{"formula": "hexagonal AgZrCd", "sg": "#194", "xc": "PET-MAD-S 1.6 (machine-learned potential)", "lowest optical phonon frequency at Γ (imaginary shown as negative) [cm^-1]": 50.30}
{"formula": "rhombohedral GeSb₂SeTe₃", "sg": "#160", "xc": "r2SCAN+rVV10", "remark": "without LO-TO splitting", "highest Γ-point phonon frequency [cm^-1]": 191}
{"formula": "orthorhombic SnZnAg₂", "sg": "#65", "xc": "LDA", "remark": "doubtful", "mean magnitude of the group velocity on the Fermi surface [10⁵ m/s]": 9.804}
{"formula": "K3NaZn2Se4", "sg": "Cm", "xc": "PET-MAD-S 1.6 (machine-learned potential)", "remark": "without LO-TO splitting", "highest Γ-point phonon frequency [cm^-1]": 225}
{"formula": "hexagonal Pd₂Ge", "xc": "HSE12s", "D(E) averaged from about 0.2 eV below to about 0.2 eV above EF [states/eV per atom]": 0.190}
{"formula": "tetragonal Au₈Cr", "sg": "#139", "xc": "PBEsol+SOC", "calculated band gap [eV]": 0.0}
{"formula": "tetragonal Co₂TaMg", "sg": "#123", "xc": "PET-OMat-S (machine-learned potential)", "lowest optical phonon frequency at Γ (imaginary shown as negative) [cm^-1]": 145.0}
{"formula": "orthorhombic Cu₆Sc₃InMg₂", "sg": "#71", "xc": "PET-OMat-S (machine-learned potential)", "heat of formation [eV atom⁻¹]": -0.3}
{"formula": "orthorhombic PtRuLa₂Si₆", "sg": "#38", "xc": "HSE", "calculated band gap [eV]": 0.0}
{"formula": "rhombohedral ordered In₀.₁₂₅Ga₀.₃₇₅Al₀.₅Sb", "sg": "#160", "xc": "GGA-PBEsol", "remark": "doubtful: the gap is so narrow that the bands may be crossed or inverted", "calculated direct gap Eg,dir [eV]": 0.139}
{"formula": "orthorhombic ordered AlP₀.₇₅Sb₀.₂₅", "sg": "#38", "xc": "PET-OMat-S+D3(BJ) (machine-learned potential)", "lowest optical phonon frequency at Γ (imaginary shown as negative) [cm^-1]": 45.18}
{"formula": "tetragonal CuNiTi₄", "sg": "#123", "xc": "HSE", "D(E) averaged from about 0.2 eV below to about 0.2 eV above EF [states/eV per atom]": 0.484}